When Ag at a Σ = 11 (332)[1-10] symmetric tilt GB in body-centred cubic Mo (substitutional at a Mo site 1.9 Å from the GB plane, one solute per 0.93 nm²) is calculated with r2SCAN (remark: this method missed its lab check), the E$_{seg}$ vs. substitutional solute in bulk Mo (E$_{seg}$ < 0: segregation favored) is -0.72 eV.